Computed values

| Crystal | Space group | Case | Method | Result |
|---|---|---|---|---|
| ScHf2Fe9 | R-3m | - | r2SCAN | lattice constant a 4.948 Å; lattice constant c 23.79 Å; density 8.935 g/cm³; mean distance to the nearest neighbour 2.541 Å |
| Lu2Pb2O7 | Fd-3m | - | HSE06 | onset of strong absorption (10 per μm) 3.499 eV; reflectance at 589 nm 15.28 %; refractive index at 589 nm 2.283; extinction coefficient at 589 nm 0.000; refractive index at 193 nm 2.232; extinction coefficient at 193 nm 0.929 |
| MoKCsOF₅ | No. 44 | +1% biaxial strain in the (010) plane | r2SCAN | net magnetic moment 0.11 μB per atom |
| AlAg₂Ti | No. 225 | on the lattice of TiCu2Al | HISS | density of states within about 0.2 eV of the Fermi level 0.333 states/eV per atom; mean Fermi velocity 6.212 10⁵ m/s; shear modulus (Hill average) 67.78 GPa; Young's modulus (Hill average) 189.2 GPa; elastic constant C11 324.6 GPa; elastic constant C12 290.8 GPa |